DFT (r2SCAN) run on titanium nitride (TiN) (No. 225), ordered alloy with carbon at a site fraction x = 1/8 on the nitrogen sublattice, neutral Ti8N7C cell of symmetry Fm-3m, in tension along [100], other stresses relaxed (remark: not checked against measurements; earlier instabilities weren't tested; the pure host has one before its peak; too small to tell from the k-mesh's error) finished: relative change in ideal tensile strength (ITS) compared with the undoped material = -0.7 %